With HSE06 hybrid DFT, we obtain for an O atom (bonded to 3 Hf at 2.04 to 2.15 Å; 5.8 Å into the orthorhombic HfO2 from the interface) in a stack of o-phase HfO$_{2}$(100) on an amorphous Al$_{2}$O$_{3}$ layer (remark: one small model of the interface) an O IAO charge (ground state) of -0.78 e.
With scalar-relativistic ωB97M-V, we obtain for a pair of neutral As and Y atoms in vacuum (pair energy minus the sum of the isolated-atom energies, lowest state found) (remark: not checked against measurements) an interaction energy at a separation of 0.3 Å of 8222.6 eV, an interaction energy at a separation of 0.35 Å of 5558.1 eV, an interaction energy at a separation of 0.4 Å of 3850.1 eV, an interaction energy at a separation of 0.45 Å of 2754.2 eV, an interaction energy at a separation of 0.5 Å of 2040.8 eV and an interaction energy at a separation of 0.6 Å of 1111.9 eV.
With r2SCAN with half a core hole, we obtain for an O atom (neighbours Zn at 2.02 Å (which has 4 O), In at 2.04 Å (5 O), Zn at 2.11 Å (5 O), In at 2.12 Å (6 O)) in a-InGaZnO (In:Ga:Zn = 4:2:3) (defect-free, melt-quenched sample 1, broadened by 1 eV, energy scale aligned to the experimental peak of ZnO) (remark: such values missed their lab check; a learned potential made the glass) an oxygen K-edge XAS onset (0.25 Mb cross-section threshold) of 531.32 eV, an O K-edge XAS centroid (528–548 eV) of 538.95 eV, an energy of the 1st of 5 peaks in the oxygen K-edge X-ray absorption spectrum of 533.6 eV, an absorption peak position E$_{peak}$ at the O K edge (peak 2 of 5) of 535.4 eV, an energy of the 3rd of 5 peaks in the O K-edge XAS spectrum of 538.4 eV and a position of the 4th of 5 absorption peaks at the O K edge of 540.7 eV.
Calculations on Bi3Se4 (space group R-3m) (r2SCAN structure) with LAK + Boltzmann transport with a constant relaxation time (remark: the same calculation in r2SCAN missed its lab check on Hall coefficients for a constant mean free path; without dispersion, so weakly bound layers or chains may lie too far apart; so anisotropic that a polycrystal's value can lie far from the mean) yield an ordinary R$_{H}$ at 295 K (H ∥ a, low-field limit, negative if electron-like) of -17.8 ×10⁻¹⁰ m³/C, a low-field ordinary Hall coeff. (295 K, B ∥ c, n-type negative) of 10.4 ×10⁻¹⁰ m³/C and an ordinary Hall effect (OHE) coefficient averaged over orientations at 295 K (weak field, negative for electrons) of -8.38 ×10⁻¹⁰ m³/C.
Calculations on the (CH$_{3}$)$_{3}$CN adlayer on the N-terminated ε-TaN(10$\bar{1}$1) surface (A = 1.96 nm²) with rev-vdW-DF2 yield a surface work function at 2.0 adsorbates/nm² of 3.48 eV, a q$_{Bader}$ per adsorbate (average, 2.0 nm⁻²) of -0.99 e, a surface work function at 2.6 adsorbates/nm² of 3.33 eV, a q$_{Bader}$ per adsorbate (average, 2.6 nm⁻²) of -1.00 e, a surface work function at 3.1 adsorbates/nm² of 3.38 eV and a q$_{Bader}$ per adsorbate (average, 3.1 nm⁻²) of -0.98 e.
With r2SCAN+rVV10, we obtain for the band of the free O-H stretch of hydrogen-bonded OH2 bonded to Hf (3 modes per cell) on hydroxylated ($\bar{1}$11) surface of monoclinic HfO$_{2}$ with 2.3 terminal OH/nm², 2.3 bridging OH/nm² and 2.3 H$_{2}$O/nm² (simulation cell of 1.3 nm²) (remark: such values missed their lab check in r2SCAN+rVV10) an ω$_{harm}$ (intensity-weighted mean) of 3711 cm-1 and a harmonic band position after H → D exchange of 2700 cm-1.
Calculations on the gas-phase reaction Si(OH)(OtBu)3 → Si(OH)2(OtBu)2 + Me2C=CH2 with transition-state theory on ωB97M(2)//PBE0-D3(BJ) (remark: not checked against measurements) yield a log10 of the high-pressure-limit rate constant in s⁻¹ at 200 °C of -12.2, a log10 of the high-pressure-limit rate constant in s⁻¹ at 300 °C of -7.7 and a log10 of the high-pressure-limit rate constant in s⁻¹ at 400 °C of -4.4.
Calculations on a zero-bias MIM junction of FE ZrO$_{2}$(001) (Pca2_1) with Re(0001) on both sides (8 cation planes thick, hcp Re strained to fit the film, abrupt single-domain model, polarization counted from cubic fluorite, at the interface that the polarization points away from) with r2SCAN+rVV10 (remark: not checked against measurements; the electrode is strained by up to 6.0%) yield a d$_{int}$ (last cation plane of the film to first plane of the electrode) of 2.74 Å, an interface-plane rumpling on the electrode side of 0.04 Å, a net Bader charge on the half of the electrode adjacent to the interface of 2.84 e/nm², an average net charge on the film's outermost oxygen atoms from Bader analysis of -1.19 e and a furthest extent of the film's oxygen beyond its last cation layer towards the electrode of 1.35 Å.